thermal atomic layer deposition of ruthenium on Ru(0001) with Ru(C<sub>6</sub>H<sub>6</sub>)(CHD) as precursor and HCOOH as co-reactant, doses: 10 Pa for 2 s then 100 Pa for 10 s, with 5 s purges, chd: 1,3-cyclohexadiene | a mean-field microkinetic model on r2SCAN+rVV10//rev-vdW-DF2 (worse than guessing on published processes) (remark: this model missed its lab check; the model has no sink for the precursor's carbon, so any that stays limits growth; no growth of Ru, with solid C favoured; that may be false, as this functional puts deposition too far uphill; a gap in growth may be false, as a full layer can jam in the model) | net areal density of Ru atoms added per cycle at 200 °C: 0.0056 atoms/nm² | net areal density of Ru atoms added per cycle at 300 °C: 0.090 atoms/nm²